Computed values

1. HfO2 (Pca21), Ti on Hf's site, charge -1, spin 1/2, about C1 symmetry, nucleus: O with 1 Ti at 2.03 Å and 2 Hf at 2.10 Å, 2.03 Å from the atom with the most spin: HSE06 (remark: the electron may be partly the host's own) isotropic hyperfine parameter a for ¹⁷O 3.69 MHz, anisotropic part b of the ¹⁷O hyperfine interaction (A∥ = a_iso + 2b) -1.77 MHz, ¹⁷O nuclear quadrupole coupling e²Qq/h 1.97 MHz, quadrupolar asymmetry parameter η_Q 0.39, spin density integrated over the atom's Voronoi cell 0.012 electrons, atomic s spin population ρ_s (PAW sphere) -0.001 electrons
2. reaction Rh(EtCp)(cod)* + O* → Rh(cyclo[C(CHCH3)CHCHCHCH])(cod)* + OH* on Rh(211) precovered with 7.9 O per nm², 1.78 nm² cell, cod: 1,5-cyclooctadiene: rev-vdW-DF2 (remark: the layer rearranges into a higher form than its reference, and a lower one may exist) r(C···H) of the scissile bond in the transition structure 1.31 Å, d_TS(H-O), forming bond 1.29 Å, rigid-slab imaginary frequency at the first-order saddle point, given as a positive number 1134 cm^-1, total net Bader charge of the adsorbed species in the TS geometry 0.07 e, ZPE correction to the forward barrier -0.15 eV
3. SiH₃CH₃* dissociation into SiH₂CH₃* and H* on Si-terminated TaSi₂(10-12) with 6.5 preadsorbed I atoms per nm², 1.53 nm² cell: harmonic transition-state theory on rev-vdW-DF2 (remark: this method missed its lab check on clean surfaces' barriers; an adsorbed state may be short-lived; the surface itself rearranges; the barrier may be far too high, as the path may not begin at the reactant's lowest pose; the layer rearranges into a higher form than its reference, and a lower one may exist; the search may have missed a lower arrangement of the layer; the barrier may be far too high, as the top wasn't joined to the reactant; getting through the layer probably has a higher barrier; no saddle, as the path falls straight to the products) log10 of the backward rate constant in site⁻¹ s⁻¹ at 300 °C and unit coverages 7.4
4. fluorinated wurtzite ZnO(10-10), with 11.9 F per nm², surface Zn atom (bonded to 2 O and 2 F, and to Cl of the adsorbate; 2.6 Å below the adsorbate-free surface's top heavy atom) beside intact adsorbed MoO2Cl2, coverage 0.75 per nm²: HSE06 ΔSCF on r²SCAN+rVV10 geometries (remark: its lab check passed, but had no case like this; the surface is metastable, as it has a lower form; partly dissociated, with a bond stretched by over 18%; its calibration, in a metal, may not carry over; at best metastable, as a reacted form is lower; a bond of the surface opens) BE(Zn 2p3/2) relative to E_vac of the surface prior to adsorption (single-line experimental calibration) 1028.73 eV
5. clean Pt(111), ordered monolayer of the amine C12H27N (R-NH2 → RNH2*, R = dodecyl), 3.75 molecules per nm², 1 per cell: optB88-vdW on rev-vdW-DF2 geometries (remark: not checked against measurements) monolayer formation energy per molecule from the uncoated substrate and the vapor (negative values favorable) -2.44 eV
6. single nitrogen atom on the (211) face of molybdenum: RPBE (remark: the same calculation in r2SCAN+rVV10 missed its lab check on barriers) ΔE_hop, easy direction 0.677 eV, second-lowest directional hopping barrier for surface diffusion 1.034 eV
7. amorphous indium zinc oxide (1:3 In:Zn) with one O replaced by F, at an O site originally bonded to Zn at 1.99 Å, Zn at 2.02 Å, In at 2.13 Å, In at 2.30 Å: HSE06 (relaxed in HSE06) (remark: a learned potential made the glass; not checked against measurements; one site in one model; includes a lasting rearrangement of the glass) O vacancy filling energy relative to ½F₂ (q = 0 empty, q = +1 filled, E_F at the CBM, negative if exothermic) -4.68 eV, O vacancy filling energy relative to ½F₂ (q = +2 empty, q = +1 filled, E_F at the CBM, negative if exothermic) -4.44 eV
8. α-cristobalite SiO2(101) with 4.9 single silanols per nm², reaction O-Mn(C5H5)* + NH3 → O-Mn(NH2)* + CpH (co-reactant's ligand exchange; following O-H* + MnCp2 → O-Mn(C5H5)* + CpH; the grafted Mn is bonded to one O and one OH of the surface), 1.63 nm² cell: transition-state theory on rev-vdW-DF2//r²SCAN+rVV10 (remark: r2SCAN+rVV10 missed its lab check on barriers; the products lie above the transition state; the reference surface isn't in its lowest form) common logarithm of the barrier-crossing frequency per free site, in s⁻¹, from the gas at 1 Torr and 200 °C -1.0, common logarithm of the barrier-crossing frequency per free site, in s⁻¹, from the gas at 1 Torr and 300 °C -0.5, common logarithm of the barrier-crossing frequency per free site, in s⁻¹, from the gas at 1 Torr and 400 °C -0.1, lg(k/s⁻¹), adsorbed state → TS, at 100 °C -2.2, lg(k/s⁻¹), adsorbed state → TS, at 200 °C 0.8, lg(k/s⁻¹), adsorbed state → TS, at 300 °C 2.8
9. the reaction NH3* → NH2* + H* on Ir(111) precovered with 2.5 Me-amd per nm², 1.61 nm² cell, Me-amd: N,N'-dimethylacetamidinate: rev-vdW-DF2 (remark: this method missed its lab check on clean surfaces' barriers) reaction barrier measured from the adsorbed reactant 1.07 eV, transition-state energy relative to the separately adsorbed products 0.91 eV
10. LiF(100), ligand transfer F* + SiFCl3 → Cl* + SiF2Cl2, which hands Cl to a top Li atom (originally bonded to 5 F), 1.18 nm² cell: transition-state theory on ωB97M-V//r²SCAN+rVV10 (remark: r2SCAN+rVV10 missed its lab check on barriers; a lower path may exist; the saddle may be that of another motion) log10 of the gas-surface reaction rate per open site in s⁻¹ at 1 Torr and 150 °C, gas phase as the initial state -5.8, log10 of the gas-surface reaction rate per open site in s⁻¹ at 1 Torr and 250 °C, gas phase as the initial state -4.6, log10 of the gas-surface reaction rate per open site in s⁻¹ at 1 Torr and 350 °C, gas phase as the initial state -3.7, log10 of the rate coefficient in s⁻¹ for crossing the activation barrier from the adsorbed state, 150 °C 1.5, log10 of the rate coefficient in s⁻¹ for crossing the activation barrier from the adsorbed state, 250 °C 3.4, log10 of the rate coefficient in s⁻¹ for crossing the activation barrier from the adsorbed state, 350 °C 4.8
11. La2O3 (P-3m1), A-type structure, in tension along [2-1-10], other stresses relaxed: r²SCAN (remark: past the first instability in r2SCAN) transverse strain perpendicular to the loading direction and to [01-10] at 22.5% tensile strain -3.8 %, transverse strain perpendicular to the loading direction and to [01-10] at 25% tensile strain -5.3 %, transverse strain perpendicular to the loading direction and to [01-10] at 27.5% tensile strain -11.0 %
12. O vacancy close to the GaAs(110)/HfO₂ interface, 3.2 Å into the amorphous HfO2 from interface 1, the upper (110) face of GaAs against HfO2, at a site bonded to 4 Hf: HSE06 (remark: one site in one model; this method missed its lab check) thermodynamic charge transition level ε(+1/0) referenced to the GaAs valence band maximum 0.45 eV, (+1/0) charge transition level below the CBM of GaAs 0.80 eV, thermodynamic charge-state transition energy (+1/0) measured from the valence band top of amorphous HfO₂ 3.89 eV, energy from the +1/0 transition level up to the amorphous HfO₂ CBM 1.67 eV
13. the reaction AlH2(hfac)* → AlH(hfac)* + H* on Al/Cu-terminated θ-CuAl2(101), hfac: hexafluoroacetylacetonate: r²SCAN+rVV10//rev-vdW-DF2 (remark: the same calculation in rev-vdW-DF2 missed its lab check; the barrier may be too low, as DFT didn't follow the whole path) reaction barrier measured from the adsorbed reactant 0.32 eV, apparent activation energy relative to the gas-phase reactant -2.06 eV
14. bare monoclinic ZrO2(-111), surface O atom (bonded to 2 Zr, and to C of the adsorbate; level with the adsorbate-free surface's top heavy atom) beside intact adsorbed EtCOOH, coverage 0.75 per nm²: r²SCAN+rVV10 (remark: at best metastable, as a reacted form is lower; a bond of the surface opens) length of the shortest oxygen–zirconium bond 2.17 Å, longest O–Zr bond length 2.21 Å, oxygen–carbon bond distance to the adsorbate 1.42 Å
15. pristine p(2×2)-reconstructed Ge(100) with buckled dimers, C atom (bonded to H, 2 C and Ru; C-C 1.44 to 1.49 Å, C-Ru 2.22 Å; one of 2 alike) of intact adsorbed Ru(EtCp)2, coverage 0.78 per nm²: r²SCAN+rVV10 (remark: partly dissociated, with a bond stretched by over 18%) C-H bond distance 1.08 Å, z − z(top heavy atom of the adsorbate-free surface) 0.2 Å
16. reaction Ru(chd)(CO)3* → Ru(chd)(CO)2* + CO* on Al-terminated RuAl(100) precovered with 1.9 CH3CH(CH2)CH3 per nm², 1.61 nm² cell, chd: 1,3-cyclohexadiene: rev-vdW-DF2 (remark: this method missed its lab check on clean surfaces' barriers; DFT didn't follow the whole path) reaction barrier measured from the adsorbed reactant 0.38 eV, difference in gas-referenced transition-state energy between the covered and clean surfaces (covered − clean) -0.18 eV